First-principles data

Task: estimate the PBEsol result for the H-doped asymmetric (10 -6 -4 1)/(8 -6 -2 -9) grain boundary (70°) in hcp Ru (energetically lowest configuration sampled, 1.99 solute atoms per square nanometre) (remark: not checked against measurements).
Answer: segregation energy from its most stable site in bulk Ru, mean per solute atom (negative if bound) -0.38 eV